formula & case & method & remark & result \\
\hline
CH3NHCH2CH2N(CH3)CH3 adsorbed on Al-terminated NiAl(100) & - & r²SCAN+rVV10//rev-vdW-DF2 & the same calculation in rev-vdW-DF2 missed its lab check & E$_{ad}$ (negative = bound) -2.22 eV; formation energy E$_f$ with respect to gaseous CH$_4$, NH$_3$ and H$_2$ 3.39 eV \\
cyclo[C(CH$_3$)(Si)CHCHCHCH]/HfSi(210) (Si termination, b < c < a) & - & RPBE//rev-vdW-DF2 & the same calculation in rev-vdW-DF2 missed its lab check; some starts fell apart, so it may be short-lived & formation energy E$_f$ with respect to gaseous CH$_4$, SiH$_4$ and H$_2$ 7.67 eV \\
bare Mo(110) & gain peak (mostly the symmetric C-H stretch of CH3 bonded to C) in the infrared difference spectrum (after less before, reacting groups only, field normal to the surface, 20 cm-1 line width) of the step Ru(dmbd)(CO)3 → Ru(dmbd)(CO)2* + CO* (dmbd = 2,3-dimethylbutadiene), 1.1 nm² cell & r²SCAN+rVV10 & not checked against measurements; the product may have lower forms & infrared intensity per cell of a single line as high as the gain peak 8.7 km/mol \\
α-aluminum oxide & Zn–Zn complex ($\mathrm{Zn_{Al}}$–$\mathrm{Zn_{Al}}$), charge 0, spin 1, about Ci symmetry, nucleus: O with 3 Al at 1.83 to 1.94 Å and 1 Zn at 1.93 Å, 2.82 Å from the atom with the most spin, mean of 2 alike & r²SCAN on HSE06 geometries & HSE06, which gave the structure, may spread the hole too far; in a test radical the isotropic part was over 25% off the all-electron value & isotropic ¹⁷O HFCC -8.48 MHz; anisotropic ¹⁷O hyperfine coupling constant b (A∥ = a + 2b) -8.02 MHz \\